First-principles data

Within DD-r²SCAN, a substitutional Rh impurity at the Sn site in rutile SnO2 (#136) (spin magnetic moments of 2 and 1 μB in charge states +1 and 0, respectively) (remark: such barriers missed their lab check, and real ones can be far lower) is found to have a classical barrier to electron trapping by the defect in charge state +1, from configuration-coordinate curves of 1.37 eV, an activation barrier for capture of an electron at charge +1, Marcus model of 1.44 eV, a height of the crossing point above the initial-state minimum in the configuration coordinate diagram, hole capture at q = 0 of 0.19 eV and a Marcus barrier for hole capture in charge state 0 of 0.17 eV.
Within r²SCAN, N on O's site in bixbyite In2O3 (Ia-3) (net spin 1 μB at charge 0 and 0 μB at charge -1) (remark: such barriers missed their lab check, and real ones can be far lower) is found to have a classical barrier to electron trapping by the defect in charge state 0, from configuration-coordinate curves of 0.07 eV and an activation barrier for capture of an electron at charge 0, Marcus model of 0.06 eV.
The P vacancy in GaP (spin magnetic moments of 1 and 0 μB in charge states +2 and +1, respectively) was studied in r²SCAN (remark: one charge is never the lowest (negative U); one charge would lose its carrier to a band; such barriers missed their lab check, and real ones can be far lower), where its height of the crossing point above the initial-state minimum in the configuration coordinate diagram, hole capture at q = +1 equals 0.24 eV.
S on O's site next to a vacancy of O in monoclinic HfO2 (P21/c) (on the O site with 3 Hf neighbours at a mean 2.08 Å and the O site with 3 Hf neighbours at a mean 2.08 Å, net spin 1 μB at charge -1 and 0 μB at charge -2) was studied in DD-r²SCAN (remark: it has rearranged away from the named sites; one charge is never the lowest (negative U); such barriers missed their lab check, and real ones can be far lower), where its classical barrier to electron trapping by the defect in charge state -1, from configuration-coordinate curves equals 0.00 eV and its activation barrier for capture of an electron at charge -1, Marcus model equals 0.00 eV.
The Al vacancy next to a substitutional Mg impurity at the Al site in AlN (total magnetic moment 2 μB for q = +2 and 1 μB for q = +1, metastable configuration at q = +1) was studied in HSE06 (remark: the same atoms are lower as another defect; one charge is never the lowest (negative U); from an extrapolated curve; such barriers missed their lab check, and real ones can be far lower), where its height of the crossing point above the initial-state minimum in the configuration coordinate diagram, hole capture at q = +1 equals 0.00 eV and its Marcus barrier for hole capture in charge state +1 equals 0.00 eV.
A substitutional Pd impurity at the Cd site in CdTe (spin magnetic moments of 3 and 2 μB in charge states +1 and 0, respectively) was studied in DD-r²SCAN (remark: from an extrapolated curve; such barriers missed their lab check, and real ones can be far lower), where its height of the crossing point above the initial-state minimum in the configuration coordinate diagram, hole capture at q = 0 equals 0.01 eV.
A N self-interstitial next to a substitutional Fe impurity at the Ga site in GaN (spin magnetic moments of 4 and 3 μB in charge states 0 and -1, respectively) was studied in DD-r²SCAN (remark: such barriers missed their lab check, and real ones can be far lower), where its classical barrier to electron trapping by the defect in charge state 0, from configuration-coordinate curves equals 0.04 eV and its activation barrier for capture of an electron at charge 0, Marcus model equals 0.04 eV.
A substitutional Fe impurity at the Zr site in baddeleyite (ZrO2) (spin magnetic moments of 6 and 5 μB in charge states +2 and +1, respectively) was studied in DD-r²SCAN (remark: the host also self-traps holes; from an extrapolated curve; such barriers missed their lab check, and real ones can be far lower), where its height of the crossing point above the initial-state minimum in the configuration coordinate diagram, hole capture at q = +1 equals 0.03 eV and its Marcus barrier for hole capture in charge state +1 equals 0.03 eV.